Simulation summary

1. gallium mononitride, K_Ga, Q = +1, S = 3/2, point group ~Cs: r²SCAN on HSE06 geometries (remark: a state with opposed spins is lower; the ground state is unsure) total spin population on the Ga atoms -0.07 electrons, total spin population on the K atoms 0.11 electrons, total spin population on the N atoms 2.96 electrons